Calculated properties

Formula; Case; Functional; Remark; Result
reaction Ru(C2H5)Cp(CO)2* + O* → Ru(cyclo[CCHCHCHCH])(C2H5)(CO)2* + OH* on Ru(10-15) precovered with 5.9 O per nm²; supercell area of 1.69 nm²; harmonic transition-state theory on optB88-vdW//rev-vdW-DF2; "the same calculation in rev-vdW-DF2 missed its lab check on clean surfaces' barriers; the layer rearranges into a higher form than its reference, and a lower one may exist; the barrier may be far too high, as the path may not begin at the reactant's lowest pose; the search may have missed a lower arrangement of the layer; may be too fast, as any rise to the separated fragments isn't counted"; "log10 of the forward rate constant in s⁻¹ (200 °C, per site at unit coverages) -5.5; log10 of the forward rate constant in s⁻¹ (300 °C, per site at unit coverages) -2.0; log10 of the forward rate constant in s⁻¹ (400 °C, per site at unit coverages) 0.4"
formation of cyclo[C(CCH3)CHCHCHCH]* and H* from cyclo[C(CHCH3)CHCHCHCH]* on the CoSi2(110) facet with Co/Si termination; -; harmonic transition-state theory on RPBE//rev-vdW-DF2; -; "log10 of the forward rate constant in s⁻¹ (200 °C) 3.1; log10 of the forward rate constant in s⁻¹ (300 °C) 5.0; log10 of the forward rate constant in s⁻¹ (400 °C) 6.4; log10 of the reaction probability per collision from the gas (300 °C) -10.8"
elementary step CH2C(C)CH2* → CH2C(C)CH* + H* on D0₂₃-type ZrAl3(110) with Al termination; -; harmonic transition-state theory on optB88-vdW//rev-vdW-DF2; the same calculation in rev-vdW-DF2 missed its lab check on barriers; "log10 of the forward rate constant in s⁻¹ (200 °C) -0.2; log10 of the forward rate constant in s⁻¹ (300 °C) 2.1; log10 of the forward rate constant in s⁻¹ (400 °C) 3.8; log10 of the backward rate constant in s⁻¹ (300 °C, per site at unit coverages) 1.9"
surface reaction CCHCO_ads → CHC_ads + CO_ads over Pt(111); -; harmonic transition-state theory on rev-vdW-DF2; this method missed its lab check on barriers; "log10 of the forward rate constant in s⁻¹ (200 °C) 5.2; log10 of the forward rate constant in s⁻¹ (300 °C) 6.7; log10 of the forward rate constant in s⁻¹ (400 °C) 7.8; log10 of the backward rate constant in s⁻¹ (300 °C, per site at unit coverages) 5.3"
reaction Sc(Me-amd)3* → Sc(CH3NC(CH3)NCH2)(Me-amd)2* + H* on Sc/Si-terminated ScSi(010) (axes c < a < b); Me-amd: N,N'-dimethylacetamidinate; harmonic transition-state theory on RPBE//rev-vdW-DF2; -; "log10 of the forward rate constant in s⁻¹ (200 °C) 3.2; log10 of the forward rate constant in s⁻¹ (300 °C) 5.0; log10 of the forward rate constant in s⁻¹ (400 °C) 6.3; log10 of the backward rate constant in s⁻¹ (300 °C, per site at unit coverages) 3.6; log10 of the reaction probability per collision from the gas (300 °C) -11.2"
reaction Al(EtCp)* → Al* + (EtCp)* on Al/Ru-terminated RuAl(110); -; harmonic transition-state theory on optB88-vdW//rev-vdW-DF2; "the same calculation in rev-vdW-DF2 missed its lab check on barriers; the barrier may be too low, as DFT didn't follow the whole path; DFT didn't follow the whole path"; "log10 of the forward rate constant in s⁻¹ (200 °C) 7.1; log10 of the forward rate constant in s⁻¹ (300 °C) 8.0; log10 of the forward rate constant in s⁻¹ (400 °C) 8.7; log10 of the backward rate constant in s⁻¹ (300 °C, per site at unit coverages) 7.7; log10 of the reaction probability per collision from the gas (300 °C) 0.0"
reaction Al(N(CH3)2)2(iPr-amd)* → Al(N(CH3)2)(iPr-amd)* + N(CH3)2* on Al/Cu-terminated θ-CuAl2(101); iPr-amd: N,N'-diisopropylacetamidinate; harmonic transition-state theory on RPBE//rev-vdW-DF2; the reactant is unbound in this method, so this means little; "log10 of the forward rate constant in s⁻¹ (200 °C) 10.0; log10 of the forward rate constant in s⁻¹ (300 °C) 10.5; log10 of the forward rate constant in s⁻¹ (400 °C) 10.9"
SiFCH3(ads) → SiCH3(ads) + F(ads) on Si-terminated Mo5Si3(110); -; harmonic transition-state theory on rev-vdW-DF2; this method missed its lab check on barriers; "log10 of the forward rate constant in s⁻¹ (200 °C) 4.6; log10 of the forward rate constant in s⁻¹ (300 °C) 6.0; log10 of the forward rate constant in s⁻¹ (400 °C) 7.0; log10 of the backward rate constant in s⁻¹ (300 °C, per site at unit coverages) 8.5"
reaction of adsorbed RhF6 with adsorbed H to give adsorbed RhF5 and adsorbed HF on Rh(111) pre-covered with 9.9 H atoms per nm²; supercell area of 1.01 nm²; harmonic transition-state theory on optB88-vdW//rev-vdW-DF2; "the same calculation in rev-vdW-DF2 missed its lab check on clean surfaces' barriers; the barrier may be too low, as DFT didn't follow the whole path; DFT didn't follow the whole path; may be too fast, as any rise to the separated fragments isn't counted"; "log10 of the forward rate constant in s⁻¹ (200 °C, per site at unit coverages) 5.0; log10 of the forward rate constant in s⁻¹ (300 °C, per site at unit coverages) 6.5; log10 of the forward rate constant in s⁻¹ (400 °C, per site at unit coverages) 7.5"
MoO2Cl2* → MoO2Cl* + Cl* on Mo(321) already carrying 7.2 × 10¹⁴ CO/cm²; supercell area of 1.11 nm²; harmonic transition-state theory on rev-vdW-DF2; "this method missed its lab check on clean surfaces' barriers; the layer rearranges into a higher form than its reference, and a lower one may exist; it may split as it lands; the barrier may be too high, as the path starts above the reactants' lowest state; the surface itself rearranges; may be too fast, as any rise to the separated fragments isn't counted"; "log10 of the forward rate constant in s⁻¹ (200 °C) 6.7; log10 of the forward rate constant in s⁻¹ (300 °C) 7.8; log10 of the forward rate constant in s⁻¹ (400 °C) 8.6"
SiH2CH3* → CH3* + SiH2* step on the Ni/Si-terminated NiSi(010) slab (bulk axes ordered b < a < c); -; harmonic transition-state theory on optB88-vdW//rev-vdW-DF2; "the same calculation in rev-vdW-DF2 missed its lab check on barriers; a bond is so stretched that an adsorbate may be little more than its pieces"; "log10 of the forward rate constant in s⁻¹ (200 °C) 3.7; log10 of the forward rate constant in s⁻¹ (300 °C) 5.3; log10 of the forward rate constant in s⁻¹ (400 °C) 6.4"
dissociation of adsorbed SiBrCH3 into adsorbed SiCH3 and Br on W(110); -; harmonic transition-state theory on rev-vdW-DF2; "this method missed its lab check on barriers; no saddle, as the path falls straight to the products"; "log10 of the forward rate constant in s⁻¹ (200 °C) 12.0; log10 of the forward rate constant in s⁻¹ (300 °C) 12.3; log10 of the forward rate constant in s⁻¹ (400 °C) 12.4; log10 of the backward rate constant in s⁻¹ (300 °C, per site at unit coverages) -23.8"